## Ba5Sn2Bi in Fmmm, P substituting for Bi, 1 in 4
r2SCAN results
lattice constant a: 12.87 Å
lattice constant b: 12.89 Å
lattice constant c: 16.64 Å
mean distance from the doped site to its 10 nearest neighbours: 3.814 Å
change in volume per atom: -1.657 %

## Pd₈Au in I4/mmm, neutral palladium vacancy (V_Pd) (next to 2 Au and 10 Pd), Au-rich case, periodic cell with 27 atoms
r2SCAN results
formation energy: 1.2 eV

## CaPb₂SnTe₂S₂ in P2/m
mBEEF results
volume: 30 Å³/atom

## Cd8S5Te3 in Cm, neutral Te vacancy (site 3 of 3), 32-atom cell, from the pure elements
OFR2 results
remark: doubtful: it includes the strain energy of another functional's geometry
formation energy: 2.3 eV